With GW (G0W0 from HSE06), we obtain for CdCN2 (R-3m) (under biaxial strain of +1% in the (0001) plane, other dimensions fixed) a computed smallest direct gap of 4.192 eV.
With PET-OMAD-S (machine-learned potential), we obtain for BePb4S5 (Immm) an energy of formation of -0.4 eV per atom.
With DFT-LDA, we obtain for YCu5As (P4/mmm) (remark: doubtful: it includes the strain energy of another functional's geometry) an energy of formation of 0.2 eV per atom.
Calculations on SrGeAs2O8 (C2/m) (cell parameters taken from BaGeAs2O8) with N12-SX yield a computed band gap of 5.0 eV.
With PET-OMAD-S (machine-learned potential), we obtain for Ba2SrAs2 (P-3m1) (-0.75% biaxial strain parallel to (0001)) a lowest optical phonon at the zone centre (negative if imaginary) of 67.00 cm⁻¹.
Calculations on BSb (R-3m) with GGA-PBEsol yield a density of states within about 0.2 eV of the Fermi level of 0.072 states/eV per atom.
Calculations on SrYZn (P4/nmm) with r²SCAN (remark: doubtful) yield a resistivity from phonons at 300 K (in the basal plane) of 97.96 μΩ cm, a resistivity from phonons at 300 K (along c) of 323.5 μΩ cm, an electron-phonon coupling constant λ of 0.526 and an electrons' mean free path at 300 K of 2.745 nm.
Calculations on YAgSe2 (P-421m) with TASK yield a hole mass (harmonic mean over directions) of 0.593 m_e.
With r²SCAN, we obtain for ScAlN2 (R3m) a lowest optical phonon at the zone centre (negative if imaginary) of 173.2 cm⁻¹, a mean lattice thermal conductivity at 300 K of 78.41 W/(m K), a lattice thermal conductivity across the c axis at 300 K of 92.04 W/(m K), a lattice thermal conductivity along the c axis at 300 K of 51.15 W/(m K) and a mean lattice thermal conductivity at 300 K with a single isotope of each element of 78.47 W/(m K).
With SCAN+rVV10, we obtain for Rb2PdS2 (Immm) a volume of 26 Å³ per atom.
Calculations on SrPd2SiAs (I4mm) with r2SCAN+SOC yield an energy of formation of -0.8 eV per atom.
With GGA-PBEsol, we obtain for VMoN2 (Amm2) a computed band gap of 0.0 eV.
With WC, we obtain for Rb2AuI (P4/mmm) an energy of formation of -0.9 eV per atom.
With HISS, we obtain for MoWO4 (P4/mmm) a volume of 10 Å³ per atom.
With HSE, we obtain for InAlTe2 (Cm) a mean distance from Al to its 4 nearest neighbours of 2.630 Å.
Calculations on BeZnSn2P2As2 (P1) with HSE yield a density of 4.848 g/cm³, a mean distance to the nearest neighbour of 2.324 Å, a lattice constant a of 5.626 Å, a lattice constant b of 5.627 Å, a lattice constant c of 6.912 Å and a mean distance from the Sn site to its 4 nearest neighbours of 2.565 Å.
With PBEsol+D3(BJ), we obtain for Cu2ZnSnSe2S2 (Pmn21) (remark: doubtful: it includes the strain energy of another functional's geometry) an energy of formation of -0.4 eV per atom.
With Stillinger-Weber (force field), we obtain for Zn4SSeTe2 (I-42m) a volume of 25 Å³ per atom.
Calculations on TaTiPd2 (P4mm) with GGA-PBEsol (remark: without LO-TO splitting) yield a top optical phonon of 267 cm⁻¹.
Calculations on ScZr4 (I4/m) with TM yield a volume of 23 Å³ per atom.
With GGA-PBEsol, we obtain for Cd2ZnSeTe2 (Cm) a transverse speed of sound in a polycrystal of 1.736 km/s and an elastic Debye temperature of 187.0 K.
Calculations on TiRuFeGe (F-43m) (+1.5% uniaxial strain along [001]) with HSE (remark: without LO-TO splitting) yield a top optical phonon of 287 cm⁻¹.
With r²SCAN, we obtain for BaMgSe2 (Cmcm) (on the lattice of BaMgS2) (remark: without LO-TO splitting) a top optical phonon of 372 cm⁻¹.
Calculations on Ir3Ge (I4/mcm) with HSE yield a computed band gap of 0.0 eV.